DFT results

We ran HSE on monoclinic Pt<sub>2</sub>Pd<sub>3</sub>K<sub>4</sub>Cs<sub>6</sub>C<sub>10</sub> (C2/m, no. 12) and found that its calculated minimum direct band gap is 2.05 eV and its calculated band gap with SOC is 1.73 eV.

We ran HSE on rhombohedral Sn<sub>2</sub>ZnTe (R3m, no. 160) and found that its calculated minimum direct band gap is 0.62 eV, its ρ is 5.48 g/cm^3 and its ΔE vs. competing phases is 118 meV atom⁻¹.

We ran B3LYP on triclinic CaGe<sub>3</sub>Se<sub>4</sub> (P1, no. 1) and found that its calculated minimum direct band gap is 2.52 eV, its calculated band gap with SOC is 2.12 eV, its ρ is 4.38 g/cm^3 and its ΔE vs. competing phases is 78 meV atom⁻¹.

We ran HSE on monoclinic GeB<sub>2</sub>As<sub>4</sub>O<sub>11</sub> (C2, no. 5) and found that its calculated minimum direct band gap is 4.90 eV, its calculated band gap with SOC is 4.89 eV, its ρ is 2.10 g/cm^3 and its ΔE vs. competing phases is 32 meV atom⁻¹.

We ran HSE on triclinic Bi<sub>3</sub>Zn<sub>8</sub>Sb<sub>13</sub> (P1, no. 1) and found that its calculated minimum direct band gap is 1.26 eV.

We ran r2SCANh on rhombohedral MoTiZnO<sub>6</sub> (R3, no. 146) and found that its calculated minimum direct band gap is 3.92 eV, its calculated band gap with SOC is 3.91 eV, its ρ is 5.00 g/cm^3 and its ΔE vs. competing phases is 83 meV atom⁻¹.

When orthorhombic TiZr<sub>2</sub>N<sub>4</sub> (Pnma, no. 62) is calculated with HSEsol, the calculated minimum direct band gap is 1.84 eV, the calculated band gap with SOC is 1.80 eV, the ρ is 6.04 g/cm^3 and the ΔE vs. competing phases is 59 meV atom⁻¹.

When monoclinic Cd<sub>4</sub>AsP<sub>3</sub> (P2<sub>1</sub>, no. 4) is calculated with HSE, the calculated minimum direct band gap is 1.20 eV.

We ran HSE on trigonal GaGe<sub>2</sub>AsH<sub>2</sub>Cl<sub>2</sub> (P3m1, no. 156) and found that its calculated minimum direct band gap is 1.64 eV and its calculated band gap with SOC is 1.54 eV.

When triclinic Cu<sub>3</sub>Ag<sub>3</sub>SrBa<sub>2</sub>Si<sub>3</sub>Te<sub>12</sub> (P1, no. 1) is calculated with HSE, the calculated minimum direct band gap is 1.99 eV.

When orthorhombic Ga<sub>2</sub>InN<sub>3</sub> (Cmc2<sub>1</sub>, no. 36) is calculated with HSE, the calculated minimum direct band gap is 2.02 eV.

We ran HSE on trigonal Sr<sub>2</sub>RuC<sub>18</sub>H<sub>18</sub>Br<sub>6</sub> (P-3, no. 147) and found that its calculated minimum direct band gap is 2.58 eV and its calculated band gap with SOC is 2.46 eV.